Calculated properties

Ba3BiO in P63/mmc, No. 194 was studied in r2SCAN, where its cell volume per atom equals 32.6 Å^3/atom. Within r²SCAN, from the optical spectrum, Hf2ZrGe2 in P4/mbm, No. 127 is found to have a Drude plasma energy ħω_p of 3.55 eV.